Relaxed structures from a DFT study of W on Nb's site at the 1/2⟨111⟩ screw dislocation in Nb (Im-3m)

They can include metastable forms and reference structures, such as a clean host or a free molecule. Learned potentials proposed many of the starting structures, and made any amorphous part.

The defect in the dipole's cell (Nb404W), relaxed in PBEsol with the first 222 atoms held:
405
Lattice="20.0833 -20.8592 1.4861 20.0833 20.8592 -1.4861 0 0 8.5031" pbc="T T T"
Nb 34.175 3.365 -0.151
Nb 6.013 5.881 -0.106
Nb 15.473 -1.025 0.122
Nb 30.237 1.029 0.224
Nb 10.142 3.651 0.221
Nb 30.234 5.734 0.209
Nb 27.484 -3.616 0.392
Nb 11.457 -8.085 0.644
Nb 11.462 -3.385 0.558
Nb 32.935 1.031 0.701
Nb 8.775 1.329 0.714
Nb 36.821 3.387 0.676
Nb 4.669 3.598 0.686
Nb 26.17 -1.316 1.019
Nb 18.139 -1.093 1.017
Nb 32.847 5.721 0.962
Nb 8.76 5.883 1.038
Nb 22.065 -3.538 1.114
Nb 18.024 -5.757 1.225
Nb 31.607 -1.334 1.165
Nb 7.447 -1.036 1.178
Nb 18.022 -15.104 1.255
Nb 22.016 -12.722 1.275
Nb 18.009 -10.43 1.293
Nb 22.019 -8.134 1.258
Nb 26.105 -5.878 1.344
Nb 14.088 -3.372 1.294
Nb 28.92 3.38 1.321
Nb 26.103 -10.428 1.428
Nb 14.072 -8.076 1.438
Nb 14.071 -12.788 1.451
Nb 35.56 1.017 1.526
Nb 3.401 1.272 1.47
Nb 10.148 -5.739 1.67
Nb 30.24 -3.655 1.658
Nb 10.145 -1.034 1.655
Nb 7.389 3.617 1.793
Nb 20.811 -1.182 1.946
Nb 31.551 3.379 1.945
Nb 20.809 -19.681 2.008
Nb 31.542 8.079 2.007
Nb 20.682 -5.812 2.14
Nb 24.762 -3.595 2.12
Nb 16.736 -3.391 2.119
Nb 28.871 -1.329 2.136
Nb 12.847 -1.041 2.131
Nb 20.678 -15.047 2.173
Nb 20.67 -10.429 2.211
Nb 16.691 -12.777 2.273
Nb 24.733 -12.705 2.3
Nb 24.736 -8.151 2.282
Nb 16.692 -8.084 2.259
Nb 12.761 -5.727 2.421
Nb 38.224 1.089 2.424
Nb 6.077 1.315 2.434
Nb 12.764 -10.432 2.472
Nb 28.852 -5.884 2.488
Nb 27.535 1.036 2.581
Nb 11.511 1.324 2.578
Nb 34.175 3.365 2.683
Nb 6.013 5.881 2.729
Nb 8.831 -3.384 2.768
Nb 23.49 -1.273 2.89
Nb 19.394 -3.457 3.008
Nb 15.473 -1.025 2.956
Nb 30.234 5.734 3.043
Nb 19.392 -17.403 3.054
Nb 19.336 -8.107 3.14
Nb 23.378 -5.862 3.127
Nb 30.237 1.029 3.058
Nb 10.142 3.651 3.055
Nb 15.39 -15.137 3.239
Nb 23.371 -14.994 3.162
Nb 19.334 -12.752 3.156
Nb 23.37 -10.428 3.205
Nb 15.388 -5.726 3.211
Nb 27.484 -3.616 3.227
Nb 15.38 -10.431 3.275
Nb 27.473 -12.699 3.39
Nb 27.478 -8.159 3.373
Nb 11.462 -3.385 3.392
Nb 11.457 -8.085 3.478
Nb 32.935 1.031 3.535
Nb 8.775 1.329 3.548
Nb 36.821 3.387 3.51
Nb 4.669 3.598 3.52
Nb 32.847 5.721 3.796
Nb 22.065 -3.538 3.949
Nb 26.17 -1.316 3.853
Nb 18.139 -1.093 3.851
Nb 8.76 5.883 3.872
Nb 22.059 -17.322 4
Nb 31.607 -1.334 3.999
Nb 7.447 -1.036 4.012
Nb 18.022 -15.104 4.089
Nb 22.016 -12.722 4.109
Nb 18.009 -10.43 4.128
Nb 22.019 -8.134 4.092
Nb 18.024 -5.757 4.059
Nb 14.088 -3.372 4.128
Nb 26.105 -5.878 4.179
Nb 28.92 3.38 4.155
Nb 14.071 -12.788 4.286
Nb 26.103 -10.428 4.262
Nb 14.072 -8.076 4.272
Nb 3.401 1.272 4.305
Nb 35.56 1.017 4.36
Nb 10.148 -5.739 4.504
Nb 30.24 -3.655 4.492
Nb 10.145 -1.034 4.489
Nb 7.389 3.617 4.627
Nb 20.809 -19.681 4.843
Nb 20.811 -1.182 4.78
Nb 31.551 3.379 4.78
Nb 31.542 8.079 4.841
Nb 20.678 -15.047 5.007
Nb 20.67 -10.429 5.046
Nb 20.682 -5.812 4.975
Nb 24.762 -3.596 4.954
Nb 16.736 -3.391 4.953
Nb 28.871 -1.329 4.97
Nb 12.847 -1.041 4.966
Nb 16.691 -12.777 5.107
Nb 24.733 -12.705 5.135
Nb 24.736 -8.151 5.116
Nb 16.692 -8.084 5.093
Nb 12.764 -10.432 5.306
Nb 28.852 -5.884 5.322
Nb 12.761 -5.727 5.255
Nb 38.224 1.089 5.258
Nb 6.077 1.315 5.268
Nb 27.535 1.036 5.416
Nb 11.511 1.324 5.412
Nb 34.175 3.365 5.518
Nb 8.831 -3.384 5.602
Nb 6.013 5.881 5.563
Nb 23.49 -1.273 5.725
Nb 19.394 -3.457 5.843
Nb 15.473 -1.025 5.79
Nb 19.392 -17.404 5.888
Nb 30.237 1.029 5.892
Nb 10.142 3.651 5.89
Nb 30.234 5.734 5.878
Nb 23.371 -14.994 5.996
Nb 19.334 -12.752 5.99
Nb 23.37 -10.427 6.039
Nb 19.336 -8.107 5.975
Nb 23.378 -5.862 5.961
Nb 15.388 -5.726 6.045
Nb 15.39 -15.137 6.073
Nb 15.38 -10.431 6.11
Nb 27.484 -3.616 6.061
Nb 27.473 -12.699 6.225
Nb 27.478 -8.159 6.207
Nb 11.462 -3.385 6.226
Nb 11.457 -8.085 6.313
Nb 36.821 3.387 6.344
Nb 32.935 1.031 6.37
Nb 8.775 1.329 6.382
Nb 4.669 3.598 6.355
Nb 32.847 5.721 6.63
Nb 26.17 -1.316 6.688
Nb 18.139 -1.093 6.686
Nb 8.76 5.883 6.706
Nb 22.059 -17.322 6.834
Nb 22.065 -3.538 6.783
Nb 31.607 -1.334 6.833
Nb 7.447 -1.036 6.847
Nb 18.022 -15.104 6.923
Nb 22.016 -12.722 6.943
Nb 22.019 -8.134 6.926
Nb 18.024 -5.757 6.894
Nb 18.009 -10.43 6.962
Nb 26.105 -5.878 7.013
Nb 14.088 -3.372 6.962
Nb 28.92 3.38 6.99
Nb 14.071 -12.788 7.12
Nb 26.103 -10.428 7.097
Nb 14.072 -8.075 7.106
Nb 3.401 1.272 7.139
Nb 35.56 1.017 7.195
Nb 10.148 -5.739 7.339
Nb 30.24 -3.655 7.327
Nb 10.145 -1.034 7.324
Nb 7.389 3.617 7.461
Nb 20.811 -1.182 7.614
Nb 31.551 3.379 7.614
Nb 20.809 -19.681 7.677
Nb 31.542 8.079 7.675
Nb 20.678 -15.047 7.841
Nb 20.682 -5.812 7.809
Nb 24.762 -3.595 7.789
Nb 16.736 -3.391 7.787
Nb 28.871 -1.329 7.804
Nb 12.847 -1.041 7.8
Nb 16.691 -12.777 7.942
Nb 20.67 -10.429 7.88
Nb 16.692 -8.084 7.927
Nb 24.733 -12.705 7.969
Nb 24.736 -8.151 7.951
Nb 12.764 -10.432 8.14
Nb 12.761 -5.727 8.089
Nb 38.224 1.089 8.092
Nb 6.077 1.315 8.103
Nb 28.852 -5.884 8.157
Nb 11.511 1.324 8.247
Nb 27.535 1.036 8.25
Nb 8.831 -3.384 8.437
Nb 23.49 -1.273 8.559
Nb 19.392 -17.403 8.723
Nb 19.394 -3.457 8.677
Nb 23.371 -14.994 8.831
Nb 19.334 -12.752 8.824
Nb 19.336 -8.107 8.809
Nb 23.378 -5.862 8.795
Nb 15.39 -15.137 8.907
Nb 15.38 -10.431 8.944
Nb 23.37 -10.427 8.874
Nb 15.388 -5.726 8.88
Nb 27.478 -8.159 9.042
Nb 27.473 -12.699 9.059
Nb 22.059 -17.322 9.669
Nb 20.99 17.397 -1.175
Nb 11.528 10.426 -0.655
Nb 27.616 10.428 -0.591
Nb 15.651 8.15 -0.403
Nb 23.682 8.083 -0.379
Nb 15.656 12.696 -0.421
Nb 23.683 12.769 -0.394
Nb 19.701 5.816 -0.261
Nb 19.711 10.424 -0.303
Nb 19.705 15.035 -0.293
Nb 23.644 3.388 -0.241
Nb 15.621 3.592 -0.24
Nb 19.571 1.179 -0.067
Nb 19.573 19.675 -0.129
Nb 10.148 8.156 0.206
Nb 36.982 -1.278 0.41
Nb 4.822 -1.023 0.353
Nb 26.305 8.073 0.443
Nb 26.305 12.781 0.429
Nb 14.281 5.875 0.536
Nb 14.285 10.423 0.453
Nb 26.293 3.368 0.585
Nb 18.365 8.135 0.623
Nb 22.363 10.425 0.587
Nb 18.369 12.712 0.607
Nb 22.357 15.095 0.625
Nb 22.356 5.756 0.654
Nb 18.323 17.313 0.714
Nb 31.624 -5.889 0.842
Nb 18.318 3.538 0.765
Nb 7.533 -5.727 0.918
Nb 22.242 1.089 0.862
Nb 14.213 1.312 0.86
Nb 35.714 -3.604 1.194
Nb 3.561 -3.393 1.202
Nb 28.923 8.08 1.236
Nb 12.907 8.157 1.339
Nb 12.912 12.692 1.321
Nb 24.994 10.427 1.441
Nb 12.898 3.612 1.487
Nb 24.989 5.723 1.501
Nb 17.044 10.423 1.519
Nb 24.987 15.13 1.473
Nb 17.007 5.863 1.589
Nb 21.025 8.131 1.581
Nb 21.028 12.72 1.567
Nb 17.014 14.984 1.554
Nb 10.147 -10.432 1.683
Nb 30.236 -8.16 1.673
Nb 20.989 3.456 1.703
Nb 20.991 17.396 1.658
Nb 24.908 1.021 1.757
Nb 16.892 1.27 1.824
Nb 34.373 -5.888 1.986
Nb 6.206 -3.371 2.03
Nb 11.532 5.881 2.226
Nb 11.53 10.426 2.18
Nb 27.615 10.427 2.244
Nb 34.306 -1.322 2.279
Nb 2.158 -1.094 2.29
Nb 27.619 5.724 2.293
Nb 15.649 8.148 2.431
Nb 15.652 12.698 2.413
Nb 23.684 12.769 2.44
Nb 28.856 -10.43 2.533
Nb 23.684 8.083 2.454
W 19.709 10.424 2.5
Nb 19.703 15.039 2.54
Nb 23.643 3.39 2.593
Nb 15.621 3.593 2.594
Nb 19.699 5.812 2.572
Nb 8.838 -8.084 2.708
Nb 19.573 19.674 2.705
Nb 19.57 1.18 2.768
Nb 32.994 -3.623 2.921
Nb 10.149 8.156 3.04
Nb 36.981 -1.278 3.244
Nb 4.822 -1.023 3.187
Nb 26.306 8.074 3.277
Nb 14.286 10.424 3.285
Nb 26.307 12.781 3.264
Nb 26.292 3.369 3.419
Nb 14.28 5.873 3.371
Nb 18.377 8.159 3.444
Nb 22.338 10.426 3.409
Nb 18.379 12.689 3.427
Nb 22.354 5.76 3.486
Nb 22.355 15.092 3.457
Nb 18.322 17.314 3.549
Nb 18.316 3.537 3.601
Nb 31.624 -5.888 3.676
Nb 22.242 1.09 3.696
Nb 14.212 1.311 3.695
Nb 7.533 -5.727 3.752
Nb 35.715 -3.604 4.028
Nb 3.56 -3.394 4.037
Nb 28.924 8.08 4.07
Nb 12.909 8.157 4.175
Nb 12.913 12.693 4.157
Nb 12.898 3.612 4.322
Nb 24.989 5.725 4.336
Nb 17.018 10.423 4.339
Nb 24.999 10.427 4.272
Nb 24.988 15.128 4.308
Nb 17.005 5.859 4.42
Nb 21.04 8.11 4.403
Nb 21.041 12.741 4.388
Nb 17.012 14.987 4.385
Nb 10.149 -10.432 4.517
Nb 30.236 -8.161 4.507
Nb 20.987 3.458 4.538
Nb 20.99 17.394 4.493
Nb 24.908 1.021 4.591
Nb 16.892 1.269 4.657
Nb 34.372 -5.886 4.821
Nb 6.206 -3.372 4.864
Nb 11.528 10.426 5.013
Nb 34.305 -1.321 5.114
Nb 2.158 -1.095 5.124
Nb 27.619 5.724 5.127
Nb 11.532 5.88 5.06
Nb 27.616 10.428 5.078
Nb 15.656 12.698 5.246
Nb 15.653 8.149 5.265
Nb 23.684 8.086 5.288
Nb 19.71 10.425 5.303
Nb 23.684 12.766 5.274
Nb 28.856 -10.43 5.368
Nb 23.644 3.388 5.428
Nb 15.62 3.591 5.429
Nb 19.698 5.816 5.406
Nb 19.702 15.035 5.374
Nb 8.839 -8.084 5.542
Nb 19.572 19.674 5.539
Nb 19.57 1.18 5.602
Nb 32.994 -3.622 5.755
Nb 10.149 8.156 5.874
Nb 4.822 -1.023 6.021
Nb 36.981 -1.277 6.078
Nb 26.307 8.072 6.11
Nb 14.28 10.423 6.122
Nb 26.308 12.783 6.096
Nb 14.279 5.874 6.203
Nb 26.292 3.369 6.253
Nb 22.357 5.755 6.323
Nb 18.365 8.134 6.291
Nb 22.366 10.425 6.256
Nb 18.368 12.714 6.275
Nb 22.359 15.098 6.294
Nb 18.317 3.536 6.433
Nb 18.323 17.315 6.382
Nb 31.623 -5.888 6.51
Nb 22.242 1.09 6.53
Nb 14.213 1.311 6.529
Nb 7.534 -5.727 6.586
Nb 35.714 -3.603 6.863
Nb 3.561 -3.393 6.871
Nb 28.924 8.08 6.905
Nb 12.907 8.156 7.01
Nb 12.911 12.694 6.992
Nb 25.001 10.427 7.106
Nb 24.99 15.13 7.144
Nb 12.898 3.612 7.156
Nb 24.991 5.724 7.171
Nb 21.042 8.107 7.238
Nb 17.018 10.423 7.175
Nb 21.044 12.743 7.223
Nb 17.011 14.99 7.219
Nb 30.236 -8.161 7.341
Nb 17.004 5.857 7.253
Nb 10.148 -10.432 7.352
Nb 24.908 1.021 7.425
Nb 20.988 3.455 7.374
Nb 16.892 1.27 7.493
Nb 34.371 -5.886 7.653
Nb 6.206 -3.372 7.698
Nb 34.305 -1.321 7.948
Nb 11.532 5.881 7.894
Nb 2.158 -1.095 7.957
Nb 27.619 5.723 7.962
Nb 28.855 -10.43 8.202
Nb 8.839 -8.083 8.377
Nb 32.994 -3.623 8.59

The defect in the perfect supercell (Nb215W), relaxed in PBEsol with the first 36 atoms held:
216
Lattice="21.3781 0 -0.9448 12.0252 20.8283 0 0 0 8.5031" pbc="T T T"
Nb 8.017 9.257 0
Nb 12.025 11.571 0
Nb 24.05 13.886 0
Nb 20.042 16.2 0
Nb 10.689 9.257 0.945
Nb 6.681 11.571 0.945
Nb 18.706 13.886 0.945
Nb 22.714 16.2 0.945
Nb 9.353 6.943 1.89
Nb 9.353 11.571 1.89
Nb 21.378 13.886 1.89
Nb 21.378 18.514 1.89
Nb 8.017 9.257 2.834
Nb 12.025 11.571 2.834
Nb 24.05 13.886 2.834
Nb 20.042 16.2 2.834
Nb 10.689 9.257 3.779
Nb 6.681 11.571 3.779
Nb 18.706 13.886 3.779
Nb 22.714 16.2 3.779
Nb 9.353 6.943 4.724
Nb 9.353 11.571 4.724
Nb 21.378 13.886 4.724
Nb 21.378 18.514 4.724
Nb 8.017 9.257 5.669
Nb 12.025 11.571 5.669
Nb 24.05 13.886 5.669
Nb 20.042 16.2 5.669
Nb 10.689 9.257 6.614
Nb 6.681 11.571 6.614
Nb 18.706 13.886 6.614
Nb 22.714 16.2 6.614
Nb 9.353 6.943 7.558
Nb 9.353 11.571 7.558
Nb 21.378 13.886 7.558
Nb 21.378 18.514 7.558
Nb 21.362 0.028 -0.936
Nb 8.016 0 0
Nb 16.038 0.003 0
Nb 4 2.314 0.001
Nb 12.027 2.314 -0.001
W 20.041 2.314 -0.001
Nb 8.015 4.629 0
Nb 16.038 4.627 -0.001
Nb 24.045 4.625 -0.001
Nb 12.028 6.941 0
Nb 20.042 6.938 -0.001
Nb 16.035 9.255 0
Nb 24.049 9.254 -0.002
Nb 20.042 11.569 0
Nb 8.017 13.887 0.001
Nb 16.033 13.886 0
Nb 12.026 16.204 -0.002
Nb 28.06 16.203 0.001
Nb 16.03 18.516 -0.002
Nb 24.053 18.516 0
Nb 32.067 18.519 -0.001
Nb 2.668 0.003 0.944
Nb 10.691 0 0.944
Nb 18.722 0.03 0.934
Nb 6.679 2.314 0.945
Nb 14.705 2.315 0.943
Nb 22.681 2.314 0.934
Nb 10.691 4.629 0.944
Nb 18.723 4.6 0.934
Nb 6.679 6.941 0.944
Nb 14.701 6.941 0.947
Nb 22.711 6.936 0.942
Nb 18.705 9.254 0.946
Nb 14.698 11.572 0.945
Nb 22.714 11.57 0.944
Nb 10.689 13.888 0.944
Nb 26.723 13.886 0.945
Nb 14.696 16.203 0.944
Nb 30.73 16.204 0.946
Nb 18.703 18.516 0.944
Nb 26.726 18.516 0.947
Nb 5.342 0.003 1.89
Nb 13.366 0.002 1.889
Nb 21.374 0.006 1.886
Nb 9.354 2.314 1.889
Nb 17.377 2.315 1.887
Nb 5.342 4.626 1.89
Nb 13.366 4.626 1.889
Nb 21.374 4.623 1.885
Nb 17.372 6.94 1.887
Nb 5.343 9.255 1.889
Nb 13.362 9.257 1.889
Nb 21.377 9.252 1.888
Nb 17.37 11.571 1.89
Nb 25.386 11.57 1.889
Nb 13.36 13.887 1.889
Nb 17.369 16.202 1.889
Nb 25.387 16.201 1.89
Nb 13.358 18.521 1.887
Nb 29.398 18.519 1.888
Nb 8.017 0 2.834
Nb 16.041 0.003 2.834
Nb 4.005 2.314 2.832
Nb 12.027 2.314 2.833
Nb 20.042 2.315 2.803
Nb 8.017 4.629 2.834
Nb 16.041 4.626 2.833
Nb 24.045 4.623 2.833
Nb 4.004 6.939 2.832
Nb 12.027 6.942 2.834
Nb 20.041 6.936 2.833
Nb 16.034 9.257 2.835
Nb 24.05 9.255 2.833
Nb 20.042 11.57 2.834
Nb 8.017 13.887 2.834
Nb 16.033 13.887 2.834
Nb 12.025 16.205 2.833
Nb 28.06 16.201 2.836
Nb 16.03 18.517 2.833
Nb 24.052 18.515 2.834
Nb 32.066 18.522 2.833
Nb 2.666 0.005 3.777
Nb 10.69 0 3.778
Nb 18.708 0.006 3.781
Nb 6.68 2.315 3.779
Nb 14.698 2.313 3.781
Nb 22.708 2.314 3.78
Nb 10.691 4.628 3.779
Nb 18.709 4.625 3.78
Nb 6.679 6.941 3.778
Nb 14.7 6.941 3.779
Nb 22.714 6.941 3.779
Nb 18.706 9.255 3.778
Nb 14.697 11.572 3.779
Nb 22.714 11.57 3.778
Nb 10.688 13.887 3.779
Nb 26.723 13.886 3.779
Nb 14.697 16.201 3.778
Nb 18.704 18.516 3.779
Nb 26.725 18.516 3.779
Nb 5.343 0.001 4.723
Nb 13.363 0 4.724
Nb 21.375 0.005 4.721
Nb 9.353 2.314 4.724
Nb 17.375 2.315 4.721
Nb 5.343 4.628 4.723
Nb 13.364 4.628 4.724
Nb 21.375 4.623 4.72
Nb 17.371 6.943 4.722
Nb 5.344 9.256 4.722
Nb 13.362 9.256 4.725
Nb 21.378 9.254 4.724
Nb 17.371 11.57 4.725
Nb 25.386 11.571 4.724
Nb 13.36 13.887 4.723
Nb 9.353 16.202 4.723
Nb 17.369 16.201 4.723
Nb 25.387 16.201 4.725
Nb 13.361 18.514 4.724
Nb 29.396 18.515 4.723
Nb 8.016 0 5.669
Nb 16.039 0.005 5.669
Nb 4.008 2.315 5.665
Nb 12.026 2.314 5.668
Nb 20.041 2.315 5.699
Nb 8.015 4.629 5.669
Nb 16.04 4.624 5.669
Nb 24.042 4.625 5.669
Nb 4.006 6.941 5.668
Nb 12.027 6.941 5.669
Nb 20.044 6.935 5.669
Nb 16.035 9.256 5.669
Nb 24.05 9.256 5.667
Nb 20.043 11.57 5.669
Nb 8.017 13.887 5.67
Nb 16.034 13.886 5.669
Nb 12.024 16.202 5.669
Nb 28.059 16.201 5.67
Nb 16.031 18.516 5.668
Nb 24.052 18.515 5.669
Nb 32.068 18.522 5.669
Nb 2.665 0.003 6.613
Nb 10.689 0 6.614
Nb 18.71 0.006 6.616
Nb 6.68 2.314 6.614
Nb 14.702 2.314 6.615
Nb 22.707 2.313 6.614
Nb 10.689 4.629 6.614
Nb 18.709 4.623 6.615
Nb 6.679 6.942 6.613
Nb 14.702 6.94 6.614
Nb 22.712 6.939 6.614
Nb 18.707 9.252 6.614
Nb 14.698 11.57 6.614
Nb 22.714 11.57 6.613
Nb 10.689 13.887 6.614
Nb 26.724 13.887 6.614
Nb 14.697 16.201 6.612
Nb 30.732 16.205 6.615
Nb 18.704 18.515 6.613
Nb 26.727 18.517 6.614
Nb 5.34 0.003 7.559
Nb 13.365 0.003 7.557
Nb 9.352 2.315 7.558
Nb 17.402 2.315 7.567
Nb 5.34 4.626 7.558
Nb 13.364 4.626 7.557
Nb 21.36 4.598 7.567
Nb 17.374 6.937 7.559
Nb 25.383 6.941 7.555
Nb 5.344 9.256 7.558
Nb 13.363 9.255 7.559
Nb 21.379 9.253 7.556
Nb 17.371 11.57 7.558
Nb 25.387 11.571 7.558
Nb 13.361 13.886 7.558
Nb 17.369 16.201 7.558
Nb 25.387 16.201 7.559
Nb 13.358 18.518 7.559
Nb 29.399 18.521 7.56
